DFT results

Crystal; Case; Method; Remark; Result
(2×2)-O_hcp/Ru(0001) at θ_O = 0.25; "surface Ru atom (bonded to 9 Ru, and to O of the adsorbate; 1.2 Å below the adsorbate-free surface's top heavy atom) beside intact adsorbed HCOOH, areal coverage of 0.99 per square nanometer"; RPBE ΔSCF on r2SCAN+rVV10 geometries; -; "BE(Ru 3d5/2) relative to the Fermi edge with single-line experimental calibration 279.75 eV; Ru 3d5/2 chemical shift referenced to the substrate's own Ru 3d5/2 line -0.25 eV"
clean RuAl(110) surface; "surface Ru atom (bonded to 6 Al and 4 Ru, and to I of the adsorbate; 0.1 Å above the adsorbate-free surface's top heavy atom; one of 6 alike) beside intact adsorbed HfI4, areal coverage of 1.00 per square nanometer"; PBEsol ΔSCF on r2SCAN+rVV10 geometries; "its lab check passed, but had no case like this; partly dissociated, with a bond stretched by over 18%; its calibration, in a metal, may not carry over"; BE(Ru 3d5/2) relative to the Fermi edge with single-line experimental calibration 278.59 eV